LiCo3Fe3Si2Ge2 in R3m | rSCAN (remark: doubtful: it includes the strain energy of another functional's geometry) | ΔH$_{mix}$ relative to LiCo$_3$Fe$_3$Ge$_4$ (R3m) and LiCo$_3$Fe$_3$Si$_4$ (R3m) 7.59 meV atom⁻¹
Co3 Fe3 Ge3 Li1 Si1 in R3m | WC (remark: doubtful: it includes the strain energy of another functional's geometry) | ΔH$_{mix}$ relative to LiCo$_3$Fe$_3$Ge$_4$ (R3m) and LiCo$_3$Fe$_3$Si$_4$ (R3m) -5.798 meV atom⁻¹